First-principles data

HSE06 gives chalcopyrite CdSiAs2 (I-42d) (+1.5% shear strain between [110] and [001]) a lowest ω_opt(Γ) (< 0 if imaginary) of 52.64 cm⁻¹.
HSE06 predicts that CaAg3Ga2 (Cmmm) ((001) in-plane biaxial strain of +2%, no out-of-plane cell relaxation) has a lowest ω_opt(Γ) (< 0 if imaginary) of 50.15 cm⁻¹.
r²SCAN predicts that Cs2YbCl4 (I4/mmm) (external pressure of 1.5 GPa) has a lowest ω_opt(Γ) (< 0 if imaginary) of 43.55 cm⁻¹.
MACE-MPA-0+D3(BJ) (machine-learned potential) predicts that Zr3S2Se4 (P3m1) has a lowest ω_opt(Γ) (< 0 if imaginary) of 18.34 cm⁻¹.
r²SCAN gives SrGaAlTe4 (P4/nbm) a lowest ω_opt(Γ) (< 0 if imaginary) of 42.84 cm⁻¹, an average high-frequency dielectric constant of 7.013 and a zero-frequency electronic refractive index (directional average) of 2.648.
PBEsol+D3 gives ordered InSe0.5S0.5 (R3m) a lowest ω_opt(Γ) (< 0 if imaginary) of 44.36 cm⁻¹.
r²SCAN gives rock-salt GaTe (Fm-3m) (-1% uniaxial strain along [111]) a lowest ω_opt(Γ) (< 0 if imaginary) of 70.64 cm⁻¹.
LDA predicts that Ba2AlTaO6 (Fm-3m) has a lowest ω_opt(Γ) (< 0 if imaginary) of 142.5 cm⁻¹.